Computed values

r2SCAN+D4 predicts that Nb2I6Cl (space group P-1, triclinic) has a cell volume per atom of 34.2 Å³ per atom. r²SCAN predicts that Ti3Te (space group I-4, tetragonal) has a shear elastic modulus of 42 GPa and a Young's modulus of 112 GPa.